Computed values

[PBEsol] LaPdNiSb2 (P4/nmm), (100) surface, film 9.1 angstroms in thickness: work function Φ = 4.1 eV
[HSE06] Co2Pt3Ni4 (C2/m), (100) surface, film 10.4 angstroms in thickness: work function Φ = 4.3 eV
[PBEsol] PdSn (P6_3/mmc), (10-10) surface, film 7.1 angstroms in thickness: work function Φ = 4.3 eV
[r2SCAN] Ta6Nb (C2/m), (100) surface, 5.1 Å film: work function Φ = 4.1 eV
[PBEsol] Mo3S5Te, I_S (site 3 of 5) in a sheet, site fraction 1/15 (remark: doubtful): work function Φ = 3.9 eV
[HSE06] Ag3Cu2 (P4mm), (110) surface, 8.1 Å film: work function Φ = 4.2 eV
[r2SCAN] MgRuNiGa (F-43m), (110) surface, film 10.5 angstroms in thickness: work function Φ = 4.3 eV
[HSE06] La2Pt6Zn, film with its surfaces parallel to the (0001) planes, approximately 12 Å thick, indexed in the ordered unit cell, with Pd on the outermost Pt sites (remark: doubtful): work function Φ = 4.5 eV
[AM05] KRuO3 (R-3m), (10-11) surface, film 17.9 angstroms in thickness: work function Φ = 2.9 eV
[PBEsol] Ti2NbCo (P4/mmm), (110) surface, film 6.4 angstroms in thickness: work function Φ = 4.3 eV
[HSE06] Au2CuSn3 (Cmcm), (110) surface, 8.3 Å film: work function Φ = 4.4 eV
[r2SCAN] Cr2Rh3Zn (P4/mmm), (101) surface, film 11.3 angstroms in thickness (remark: doubtful): work function Φ = 4.1 eV
[r2SCAN] Ti3TaRu4 (P4/mmm), (110) surface, 4.3 Å film (remark: doubtful): work function Φ = 4.4 eV
[PBEsol] hcp erbium, (0001) surface, film 8.6 angstroms in thickness: work function Φ = 3.1 eV; vs measured: Er (P63/mmc): work function = 3.2 eV
[HSE06] MgIr4 (I4/m), (110) surface, film 17.2 angstroms in thickness: work function Φ = 5.2 eV
[optB86b-vdW] Y3RhGa3Sn2, film with its surfaces parallel to the (10-10) planes, approximately 12 Å thick, indexed in the ordered unit cell, with Si on the outermost Sn sites: work function Φ = 3.3 eV
[PBEsol] dysprosium tantalate (P2/c), (010) surface, film 10.9 angstroms in thickness (remark: not the ground state): work function Φ = 5.7 eV
[PBEsol] Ti4Rh5Al (P4/mmm), (101) surface, 5.7 Å film: work function Φ = 4.1 eV
[HSE03] Co2Pt (Pnma), (100) surface, 10.3 Å film (remark: doubtful: the cells may be in different spin or electronic states, so their differences needn't come from the stated change): work function Φ = 4.5 eV
[HSE06] Au5Ag6Ga, film with its surfaces parallel to the (001) planes, approximately 12 Å in thickness, {110}-oriented with respect to the parent tetragonal axes: work function Φ = 4.5 eV
[LDA] PdFeTe2 (P-3m1), (11-20) surface, film 8.0 angstroms in thickness: work function Φ = 4.9 eV
[r2SCAN] Ti2Nb3N5 (C2/m), (001) surface, 14.5 Å film: work function Φ = 3.2 eV
[PBEsol] CaPdAgSi2 (I-4m2), (100) surface, film 10.5 angstroms in thickness: work function Φ = 4.2 eV
[r2SCAN] Ti2Pt2GaSb (I-42d), (110) surface, film 4.3 angstroms in thickness: work function Φ = 4.2 eV